First-principles data

- InNbO6Pb2 (Amm2, #38): AM05 mh* (harmonic average over directions) 0.714 m_0
- Sc5InN6 (P2/m), -2% uniaxial strain along [010]: r2SCAN mh* (harmonic average over directions) 0.438 m_0, strain energy per atom 5.850 meV per atom, uniaxial stress (+ tensile, − compressive) -8.192 GPa
- AgCs2I6Lu (Fm-3m, #225): PBEsol mh* (harmonic average over directions) 0.475 m_0
- BaPbHf2O6 (Amm2): PBE (remark: doubtful) mh* (harmonic average over directions) 1.664 m_0
- Mo4SSe7 (Pm), +1.5% biaxial strain in the (001) plane, other dimensions held: rev-vdW-DF2 mh* (harmonic average over directions) 0.907 m_0, strain energy per atom 5.868 meV per atom, mean in-plane normal stress in the tension-positive convention 3.176 GPa
- MgO5Zn4 (I-4, #82), +2% biaxial strain in the (001) plane: PBEsol mh* (harmonic average over directions) 0.533 m_0, strain energy per atom 2.618 meV per atom, mean in-plane normal stress in the tension-positive convention 1.777 GPa
- B1 CaSe, +1.5% uniaxial strain along [110], other dimensions held: PBE mh* (harmonic average over directions) 0.410 m_0, strain energy per atom 1.316 meV per atom, uniaxial stress (+ tensile, − compressive) 1.273 GPa
- wurtzite MgO (P63mc, #186), +3% biaxial strain in the (11-20) plane, other dimensions held: LDA mh* (harmonic average over directions) 0.978 m_0
- Al2B2BaO7 (R32, #155), +1.5% biaxial strain in the (0001) plane: revPBE+D3 (remark: doubtful) mh* (harmonic average over directions) 4.517 m_0
- BiBr4Cu (Cmmm, #65): rVV10+U (remark: doubtful) mh* (harmonic average over directions) 1.177 m_0
- CdCl6Cs2Sn (P4/mmm, #123): r²SCAN+D3(BJ) mh* (harmonic average over directions) 0.166 m_0
- AlBiO3 (R3m, #160), at 7.5 GPa: GLLB-SC mh* (harmonic average over directions) 0.881 m_0
- CaN2Zn2 (P-3m1, #164), on the lattice of SrZn2N2: LDA (remark: doubtful: the gap is so narrow that the bands may be inverted) mh* (harmonic average over directions) 0.122 m_0
- InLaO3 (P3m1, #156): PBE (remark: doubtful) mh* (harmonic average over directions) 1.639 m_0
- AlBN2 (P-6m2, #187): PBE (remark: doubtful) mh* (harmonic average over directions) 1.239 m_0
- HfO6Pb2Zr (R3m, #160): PBE (remark: doubtful) mh* (harmonic average over directions) 0.923 m_0
- Al3As2Sb (P3m1, #156): r2SCAN mh* (harmonic average over directions) 0.258 m_0
- Na7AgB4O10 (P1): r2SCAN (remark: doubtful) mh* (harmonic average over directions) 8.536 m_0
- Ag2CuLiLu4S8 (Cm, #8), -2.25% biaxial strain in the (001) plane, other dimensions held: PBEsol mh* (harmonic average over directions) 0.493 m_0, mean in-plane normal stress in the tension-positive convention -4.159 GPa
- HfLi8O6 (R-3, #148), +1% biaxial strain in the (0001) plane: GLLB-SC mh* (harmonic average over directions) 1.934 m_0
- HORb (Cmcm, #63): PBE (remark: doubtful) mh* (harmonic average over directions) 2.080 m_0
- Ga3InP6Tl2 (P-4m2, #115): PBEsol mh* (harmonic average over directions) 0.075 m_0
- AuBiAsBr (R3m): PBE+D3(BJ) mh* (harmonic average over directions) 0.523 m_0
- HfO5W (I4mm, #107): PBE (remark: doubtful) mh* (harmonic average over directions) 1.601 m_0